DFT results

## Ru(0001), with a quarter layer of O in hcp hollows (2×2), surface Ru atom (bonded to 9 Ru, and to Br and Hf of the adsorbate; 1.2 Å below the adsorbate-free surface's top heavy atom; one of 2 alike) beside intact adsorbed HfBr4, coverage 0.99 per nm²
PBEsol ΔSCF on r2SCAN+rVV10 geometries results
remark: its lab check passed, but had no case like this; partly dissociated, with a bond stretched by over 18%; a bond of the surface opens
BE(Ru 3d5/2) relative to the Fermi edge with single-line experimental calibration: 279.80 eV
EB(Ru 3d5/2) − EB(substrate Ru 3d5/2): -0.19 eV